According to r2SCAN+rVV10, a shorted metal-ferroelectric-metal structure of Pca2_1 ZrO2(001) with Ru(0001) as top and bottom electrodes (8 cation planes thick, hcp Ru strained to fit the film, abrupt single-domain model, polarization counted from cubic fluorite, polarized from bottom to top, with one O moved from the film's outermost layer into the electrode at the bottom interface, one per 80 Å², neutral cell, planes counted from the interface that the polarization points away from) (remark: not checked against measurements; the electrode is strained by up to 5.5%) has a DOS(EF) of cation plane 7 of 0.0060 per eV per cation and a DOS(EF) of cation plane 8 of 0.13 per eV per cation.
According to r2SCAN+rVV10, a T-phase (P4mm) PbZr0.5Ti0.5O3 (001) layer between two grounded Pd (001) contacts (16 cation planes thick, ending in (Zr,Ti)O2 below and PbO above, ordered alloy, fcc Pd strained to fit the film, single domain, polarized toward the top interface, planes counted from the interface that the polarization points away from) (remark: not checked against measurements) has a DOS(EF) of cation plane 7 of 8.3e-07 per eV per cation, a DOS(EF) of cation plane 8 of 2.2e-06 per eV per cation, a DOS(EF) of cation plane 9 of 2.4e-06 per eV per cation, a DOS(EF) of cation plane 10 of 2.6e-05 per eV per cation, a DOS(EF) of cation plane 11 of 5e-05 per eV per cation and a DOS(EF) of cation plane 12 of 0.00035 per eV per cation.